Calculated properties

Li₂Ta₄O₁₁ (space group R3̄c, No. 167) by r²SCAN+rVV10 → formation energy -3.0 eV per atom
Li₂ZnSiTe₄ (space group I4̄2m, No. 121) by r²SCAN+rVV10 → formation energy -0.6 eV per atom
GdMgIn (space group P6̄2m, No. 189) by r2SCAN → formation energy -0.5 eV per atom
CaYBiSe₄ (space group Pnma, No. 62) by HSE06 → formation energy -1.5 eV per atom
CuZn₇Ni₈O₁₆ (space group C2/m, No. 12) by HSE06 → formation energy -1.4 eV per atom
Fe₇Pd₆ (space group Pbam, No. 55) by r2SCAN → formation energy -0.1 eV per atom
Ag₃NbTe₂Se₂ (space group Cmm2, No. 35) by r²SCAN+rVV10 → formation energy -0.3 eV per atom
UPt₂Si (space group Pnma, No. 62) by r2SCAN → formation energy -0.9 eV per atom
LaTa₂Ir₂ (space group I4/mmm, No. 139) by r2SCAN → formation energy -0.7 eV per atom
Rh₃Cu₂ (space group R3̄m, No. 166) by r2SCAN → formation energy 0.1 eV per atom
Tm₂Co₃Si (space group P6₃/mmc, No. 194) by r2SCAN → formation energy -0.4 eV per atom
MgTa2N3 (space group P63/mcm) by r²SCANh → formation energy -1.4 eV per atom
MnCo8 (space group I4/mmm) by r2SCAN → formation energy 0.0 eV per atom
MgP2 (space group P43212) by r2SCAN → formation energy -0.5 eV per atom
WC-type ZrTe by PBEsol → formation energy -1.0 eV per atom
CuAu-ordered In₀.₅Ga₀.₅Sb by r²SCAN+rVV10 → formation energy -0.2 eV per atom